Calculated properties

Calculations on an O atom (bonded to 1 In, 1 Ga and 1 Zn; 3.25 Å from the defect) at interstitial H (charge +1; as a hydroxyl; nearest metals Ga at 2.5 Å, Zn at 2.7 Å, In at 2.8 Å, Ga at 3.4 Å and Ga at 3.4 Å) in amorphous In-Ga-Zn-O (In:Ga:Zn = 1:3:2) with HSE06 on r2SCAN geometries (remark: such values missed their lab check; a learned potential made the glass) yield a quadrupole coupling C_Q of ¹⁷O of 5.53 MHz. Calculations on an In atom (neighbours O at 2.11, 2.15, 2.17, 2.22, 2.27 and 2.29 Å; nearest metal In at 3.06 Å) in non-crystalline InGaZnO4 (defect-free, quenched sample 8) with LAK ΔSCF on r2SCAN geometries (remark: not checked against measurements; a learned potential made the glass) yield a core-level In 3d binding-energy shift (relative to its element's mean in the defect-free film) of -0.13 eV. With transition-state theory on r2SCAN+rVV10, we obtain for the reaction HfI4 → HfI3* + I* at a full inhibitor layer of acetic acid (bound by AcOH → C2H3O2* + ½ H2; 7.4 per nm²), less one molecule per cell, on bare W(110) (1.48 nm² cell, gas at 10 Pa) (remark: not checked against measurements; the inhibitors move aside, over an unknown barrier; the product can fall back, so it assumes a further step that takes 1 s; with estimated vibrations) a log10 of the net rate per site in s⁻¹, ignoring competing reactions (150 °C) of -25.7, a log10 of the net rate per site in s⁻¹, ignoring competing reactions (250 °C) of -23.6 and a log10 of the net rate per site in s⁻¹, ignoring competing reactions (350 °C) of -22.0. Calculations on random substitution of nitrogen by sulfur in HfN (space group Fm-3m) (2.9 per 100 lattice sites, or 6% of the N sites) with r2SCAN on PBEsol geometries yield a density of states at the Fermi level of 0.29 states/(eV atom). Calculations on Pb on Hf's site in monoclinic HfO2 (space group P21/c) (net spin 1 μB at charge +1 and 0 μB at charge 0) with HISS yield a mass-weighted displacement ΔQ between the charge states (+1/0) of 3.51 amu^½ Å and a largest displacement of an atom between the charge states (+1/0) of 0.15 Å. Calculations on the etch step (*NH)2(*O)SiF + HF(g) + HF(g) → (*NH)(*O)SiF2···*NH2 + HF(g) (HF adding across the Si-N back bond, with a second HF as the proton's relay; NH in place of two of the site's O neighbours) on silanol-terminated alpha-cristobalite SiO2 (101) surface, 4.9 OH nm⁻², all single silanols (1.63 nm² cell) with r2SCAN+rVV10 (remark: the saddle covers only a later part of the step) yield a zero-point correction to the activation barrier (from the adsorbed state) of 0.07 eV and a zero-point correction to the transition-state energy (relative to the separated reactants) of 0.17 eV. With RPBE//rev-vdW-DF2, we obtain for the reaction SiOH* → OH* + Si* on Ru(10-15) an activation barrier from the adsorbed reactant of 1.04 eV. Calculations on the reaction [C4H9S]* + Hf(NEtMe)4 → NEtMe* + [C4H9S]Hf(NEtMe)3* (Hf(NEtMe)4 = tetrakis(ethylmethylamido)hafnium) at a full inhibitor layer of butanethiol (bound by BuSH → C4H9S* + ½ H2; 6.1 per nm²), less one molecule per cell, on Cu(111) (clean surface) (1.48 nm² cell, gas at 10 Pa) with transition-state theory on r2SCAN+rVV10 (remark: not checked against measurements; a higher saddle may lie on the way; a surface atom is drawn up, over an unknown barrier; an inhibitor lifts off the surface, over an unknown barrier; an unconfirmed saddle; with estimated vibrations) yield a log10 of the prefactor of the reaction from the adsorbed state in s⁻¹ (250 °C) of 12.4 and a log10 of the rate constant of the reaction from the adsorbed state in s⁻¹ (250 °C) of -13.9.